Simulation summary

Calculations on a (11-20) slab of Cs2NaBr3 (space group P-3m1, trigonal) (7.1 Å thick layer) with HSE06@PBE yield an E_vac − E_VBM of 6.18 eV.
Calculations on BiSbI6 (space group P312, trigonal) with DFT-LDA yield a softest optical mode frequency at q = 0 (negative if unstable) of 32.62 cm^-1.